Calculated properties

| Compound | Space group | Case | Functional | Energy relative to the unstrained cell [meV/atom] | Mean in-plane stress, positive in tension [GPa] |
|---|---|---|---|---|---|
| Cu2CdSn | P-6m2 | +2.4% biaxial strain in the (11-20) plane | PET-OMat-S (machine-learned potential) | 2.543 | 0.853 |